Simulation summary

HSE06 gives CuAlSi$_2$TeS$_5$ (space group #3) a theoretical smallest direct gap of 2.32 eV and a theoretical band gap with SOC of 2.31 eV. r²SCAN gives NH$_4$MgF$_3$ (space group #140) a crystal density of 2.48 g/cm³, a decomposition energy (negative if stable) of -2 meV/atom and an atomization energy per atom of 3.96 eV per atom. r2SCAN+U gives NaBiTi2O6 (space group Pmc21) a crystal density of 6.07 g/cm³ and a decomposition energy (negative if stable) of -1 meV/atom. Experiment gives Na0.5Bi0.5TiO3 (alloy, rhombohedral perovskite, R3c) a density of 6.01 g/cm³ (ceramic, X-ray density, powder XRD Rietveld). RPA on RPBE's orbitals, for r2SCAN's lowest face gives RuGaAl (space group #107) an E$_{surf}$ (RPA) of 1.84 J/m^2. r²SCAN predicts that Ru$_2$Rh$_3$ (space group #164) has a crystal density of 12.43 g/cm³, a decomposition energy (negative if stable) of 6 meV/atom, an atomization energy per atom of 5.78 eV per atom and a N(E$_F$) of 1.00 per eV per atom. r²SCAN predicts that Be$_2$Zn$_3$Al$_5$As$_5$Te$_5$ (space group #81) has a V/N of 24 Å³ per atom. HSE06 gives Ca3Zn3Te2O12 (space group Ia-3d) a theoretical smallest direct gap of 4.23 eV. RPBE gives the (0001) surface of TbTc2 (space group P63/mmc) an E$_{ads}$(O) from RPBE of -1.65 eV, an E$_{ads}$(N) from RPBE of -1.10 eV and a RPBE adsorption energy difference E$_{ads}$(N) − E$_{ads}$(O) of 0.55 eV. DD-RSH-CAM with spin-orbit coupling gives Na$_8$HgTe$_4$ (space group #123) an offset of the lowest direct gap above the band gap calculated with DD-RSH-CAM of 0.00 eV. r²SCAN predicts that CsW$_2$O$_6$ (space group #65) has a crystal density of 7.23 g/cm³, a decomposition energy (negative if stable) of 57 meV/atom, an atomization energy per atom of 6.06 eV per atom and a N(E$_F$) of 0.13 per eV per atom. r2SCAN+rVV10 predicts that Ba$_{16}$OTe$_{15}$ (space group #160) has a magnetization M of 0.0 μ_B/atom. r²SCAN predicts that the (211) face of cubic Heusler Ni$_2$MnGa has a surface energy of 1.9 J/m^2. r2SCAN+rVV10 gives CdZnBeSe$_3$ (space group #20) a V/N of 22 Å³ per atom. DD-r2SCANH with spin-orbit coupling predicts that MgWN$_2$ (space group #160) has a theoretical E$_{gap}$ of 1.6 eV. r²SCAN gives SrTh$_2$N$_3$ (space group #164) a surface energy of the most stable facet and termination of 0.85 J/m^2 and a WF of the most easily formed facet in its most stable termination of 2.28 eV. HSE06 predicts that Cu2Al4S7 (space group C2) has a formation energy per atom of -1.1 eV per atom. r²SCAN gives Ba3Sr4O7 (space group Immm) a modulus of rigidity of 46 GPa and a Young's modulus (Y) of 116 GPa. an optimally tuned hybrid (PBE-based) gives Li$_2$BeO$_2$ (space group #122) a theoretical optimally tuned hybrid-functional separation between the lowest direct gap and the fundamental gap of 0.00 eV, a tuned short-range Fock exchange fraction α of 35.5 % and a quadratic spread of the Wannier function used to tune the functional of 0.88 Å². r²SCAN predicts that Rb17Sc3In16Hf2O40 (space group Pm) has a magnetization M of 0.0 μ_B/atom. r2SCAN+U gives Zn$_2$Mo$_3$O$_8$ (space group #186) a modulus of rigidity of 75 GPa and a Young's modulus (Y) of 200 GPa. r²SCAN predicts that Na$_6$LaSb$_3$ (space group #166) has a modulus of rigidity of 19 GPa and a Young's modulus (Y) of 48 GPa. r2SCAN+rVV10 gives W$_2$Te$_2$SeS (space group #2) a magnetization M of 0.0 μ_B/atom. HSE06 gives Sr$_4$SnSi (space group #166) a formation energy per atom of -0.5 eV per atom. r²SCAN predicts that TiTa$_2$Nb$_2$Ni$_{14}$Te (space group #107) has a crystal density of 10.08 g/cm³, a decomposition energy (negative if stable) of 108 meV/atom, an atomization energy per atom of 5.30 eV per atom and a N(E$_F$) of 0.46 per eV per atom. r²SCAN gives HfMnCo4 (space group F-43m) (elements: metals) an energy cost of the most favourable interchange of two atoms of different species of 0.68 eV. r²SCAN predicts that Sr$_{12}$Ge$_3$SiO$_8$ (space group #197) has a modulus of rigidity of 37 GPa and a Young's modulus (Y) of 92 GPa. r²SCAN gives Y$_2$(CN$_2$)$_3$ (space group #12) a crystal density of 2.74 g/cm³, a decomposition energy (negative if stable) of 14 meV/atom and an atomization energy per atom of 6.36 eV per atom. PBEsol predicts that Ba$_2$Nb$_2$O$_7$ (space group #36) has a modulus of rigidity of 55 GPa and a Young's modulus (Y) of 135 GPa. r²SCAN gives NaScS2 (space group R-3m) a formation energy per atom of -2.0 eV per atom. r2SCAN+rVV10 predicts that BaRhPdBi2 (space group P21/m) has a magnetization M of 0.0 μ_B/atom. r2SCAN+rVV10 gives NaLi2SF (space group P63/mmc) a modulus of rigidity of 29 GPa and a Young's modulus (Y) of 70 GPa. r²SCAN gives the (101) face of PtZn$_3$ (space group #139) a surface energy of 1.4 J/m^2.